Computed values

Task: estimate the r2SCAN+D3(BJ) result for TaS2 in P4_2/mnm, tetragonal.
Answer: heat of formation -1.13 eV per atom
In the lab, TaS2 (hexagonal) shows a formation enthalpy of -354 kJ/mol (298 K).

Q: What does HSE06+D3(BJ) give for WMo3S7Te in P3m1, trigonal (remark: doubtful: it includes the strain energy of another functional's geometry)?
A: The heat of formation is -0.91 eV per atom.

Q: What does DFT (r2SCAN) give for In8Sb2AsP3 in Pm, monoclinic?
A: The heat of formation is -0.11 eV per atom.

Task: estimate the hybrid DFT (HSE06) result for Mo4Ir in I4/m, tetragonal.
Answer: heat of formation 0.08 eV per atom

Q: What does r2SCAN+rVV10 give for InBi3STe5 in Cm, monoclinic?
A: The heat of formation is -0.32 eV per atom.

Q: What does SevenNet-l3i5 (machine-learned potential) give for Hf3PN in Cmcm?
A: The heat of formation is -1.44 eV per atom.

Q: What does DFT (PBEsol) give for YSc2In3N6 in Cm, monoclinic?
A: The heat of formation is -0.89 eV per atom.

Q: What does TM give for RuMo2SiN2 in P4mm, tetragonal?
A: The heat of formation is -0.29 eV per atom.

Q: What does AM05 give for Hg3S2Te in Cc, monoclinic (P1 ordering) (remark: doubtful: it includes the strain energy of another functional's geometry)?
A: The heat of formation is -0.30 eV per atom.

Q: What does DFT (PBEsol) give for SrRuNi3O8 in R-3m, rhombohedral (remark: doubtful)?
A: The heat of formation is -1.24 eV per atom.

Q: What does SevenNet-0 (machine-learned potential) give for CoRu2Cu in P4/mmm, tetragonal?
A: The heat of formation is 0.22 eV per atom.

Task: estimate the DFT (r2SCAN) result for Sc3FeO6 in Cmc2_1, orthorhombic (remark: not the ground state).
Answer: heat of formation -3.27 eV per atom

Task: estimate the hybrid DFT (HSE06) result for Sn2Zn3Te2O3 in P1, triclinic.
Answer: heat of formation -0.83 eV per atom

Q: What does MS-B86bl give for WMo2Ge2Si4 in C2/m, monoclinic (remark: doubtful: it includes the strain energy of another functional's geometry)?
A: The heat of formation is -0.31 eV per atom.

Q: What does DFT (r2SCAN) give for Cd3Hg3Se5Te in C2/m, monoclinic?
A: The heat of formation is -0.33 eV per atom.

Task: estimate the PET-MAD-S 1.6 (machine-learned potential) result for NbV2Sb in Cmcm, orthorhombic.
Answer: heat of formation -0.02 eV per atom